Computed values

CuInP2S6-type monolayer of CuInP2Se6, biaxial strain: +2%, relaxed, initial structure: polar, dipole: up; r²SCAN+rVV10 (remark: this method missed its lab check); mobile-ion displacement above the layer middle: 1.309 Å